First-principles data

| Formula | System | Theory | Remark | Result |
|---|---|---|---|---|
| indium(III) phosphide (InP) | chromium-for-indium substitution, minimum-energy configuration at every charge state | DD-r2SCAN | - | isotropic principal value of the elastic dipole (positive if it expands the crystal) (charge +1, Fermi level at the valence band top) -5.3 eV |
| cadmium(II) telluride (CdTe) | cadmium monovacancy, minimum-energy configuration at every charge state | r2SCAN | not checked against measurements | isotropic principal value of the elastic dipole (positive if it expands the crystal) (charge -2, Fermi level at the valence band top) -7.8 eV |